According to r²SCAN, the Ca<sub>Zr</sub>–Ge<sub>Zr</sub> complex in m-zirconia has a metastable transition level above valence band (-1/-2) of 0.68 eV, a metastable transition level above valence band (-2/-3) of 3.67 eV and a metastable transition level above valence band (-3/-4) of 3.26 eV.
According to HSE06, the B<sub>Si</sub>–O<sub>N</sub> complex in beta-silicon nitride has a metastable transition level above valence band (0/-1) of 5.62 eV, a metastable transition level below conduction band (0/-1) of 0.16 eV, a metastable transition level above valence band (-1/-2) of 4.55 eV and a metastable transition level below conduction band (-1/-2) of 1.22 eV.
At the r²SCAN level, the S<sub>O</sub>–Sc<sub>Hf</sub> complex in monoclinic hafnium oxide (remark: S_O–Sc_Hf(+5) may not be converged; a level of S_O–Sc_Hf may be missing) shows a metastable transition level above valence band (+5/+4) of 0.90 eV.
According to r²SCAN, the Al<sub>Ga</sub>–Vac<sub>Zn</sub> complex in IGZO [P2/m, #10] (an ordered alloy) (remark: the host may rearrange around Al_Ga–v_Zn(+1); a lower state of Al_Ga–v_Zn(+1) may be missing; the host may rearrange around Al_Ga–v_Zn(0); Al_Ga–v_Zn can rearrange into a lower defect) has a metastable transition level above valence band (+1/0) of 0.02 eV.
According to r²SCAN, the Zr<sub>Si</sub>–H<sub>i</sub> complex in quartz (silica) [P3<sub>2</sub>21, #154] has a metastable transition level above valence band (+1/0) of 4.68 eV and a metastable transition level above valence band (0/-1) of 3.31 eV.
According to HSE06, the W<sub>Hf</sub>–Y<sub>Zr</sub> complex in HZO [Pc, #7] (an ordered alloy) (remark: some electrons of W_Hf–Y_Zr(-7) may be the host's own; W_Hf–Y_Zr(-7) may not be converged) has a metastable transition level above valence band (-6/-7) of 5.39 eV and a metastable transition level below conduction band (-6/-7) of 0.19 eV.
At the HSE06 level, Ge on La's site next to Zr on La's site in hexagonal La2O3 [P-3m1] shows a metastable transition level above valence band (+2/+1) of 3.96 eV, a metastable transition level below conduction band (+2/+1) of 1.35 eV, a metastable transition level above valence band (-1/-2) of 4.23 eV and a metastable transition level below conduction band (-1/-2) of 1.08 eV.
At the r²SCAN level, F on O's site in alpha-Al2O3 [R-3c] shows a metastable transition level above valence band (+1/0) of 7.26 eV and a metastable transition level above valence band (0/-1) of 6.31 eV.
According to HSE06, the C<sub>O</sub>–Ca<sub>Ga</sub> complex in beta-gallium oxide [C2/m, #12] has a metastable transition level above valence band (0/-1) of 3.99 eV, a metastable transition level below conduction band (0/-1) of 0.19 eV, a metastable transition level above valence band (-1/-2) of 3.37 eV and a metastable transition level below conduction band (-1/-2) of 0.81 eV.
According to HSE06, the Cd<sub>Ga</sub>–Vac<sub>N</sub> complex in gallium nitride has a metastable transition level above valence band (+2/+1) of 0.66 eV, a metastable transition level below conduction band (+2/+1) of 2.53 eV, a metastable transition level above valence band (+1/0) of 0.58 eV and a metastable transition level below conduction band (+1/0) of 2.61 eV.